Within r²SCAN, Ir7Mg4As6 in Im-3m is found to have a phonon energy at 50% accumulation of the 77 K electrical resistivity of 11 meV.
L11 CuPt was studied in PBEsol + spin-orbit coupling, where its phonon energy at 50% accumulation of the 77 K electrical resistivity equals 15 meV.
Within PBEsol + spin-orbit coupling, HfTi2N3 in Immm is found to have a phonon energy at 50% accumulation of the 77 K electrical resistivity of 22 meV.
Within r²SCAN, Ti2Ge3Si in Pmma is found to have a phonon energy at 50% accumulation of the 77 K electrical resistivity of 19 meV.
Within r²SCAN, rock salt scandium phosphide is found to have a phonon energy at 50% accumulation of the 77 K electrical resistivity of 25 meV.
Within PBEsol + spin-orbit coupling, SnAuCa in Imm2 is found to have a phonon energy at 50% accumulation of the 77 K electrical resistivity of 7.2 meV.
Ni2Si in P-62m was studied in r²SCAN, where its phonon energy at 50% accumulation of the 77 K electrical resistivity equals 17 meV.
Within r²SCAN, Sc3IrZn3Ge2 in P-62m is found to have a phonon energy at 50% accumulation of the 77 K electrical resistivity of 9.2 meV.
Within r²SCAN, NbCaO3 in Pnma is found to have a phonon energy at 50% accumulation of the 77 K electrical resistivity of 19 meV.
Within r²SCAN, Al2Rh4MgSc in P4/mmm is found to have a phonon energy at 50% accumulation of the 77 K electrical resistivity of 18 meV.
Within r²SCAN, In3S4 in Fd-3m is found to have a phonon energy at 50% accumulation of the 77 K electrical resistivity of 6.4 meV.
BaPdSn3 in I4mm was studied in r²SCAN, where its phonon energy at 50% accumulation of the 77 K electrical resistivity equals 9.5 meV.
Heusler SnHfNi2 was studied in r²SCAN, where its phonon energy at 50% accumulation of the 77 K electrical resistivity equals 8.7 meV.
Within r²SCAN, Cu3Ni in Cmmm is found to have a phonon energy at 50% accumulation of the 77 K electrical resistivity of 19 meV.
Within r²SCAN, In3AgSr2 in Cm is found to have a phonon energy at 50% accumulation of the 77 K electrical resistivity of 8.0 meV.
D024 Pd3Zr in P63/mmc was studied in r²SCAN, where its phonon energy at 50% accumulation of the 77 K electrical resistivity equals 16 meV.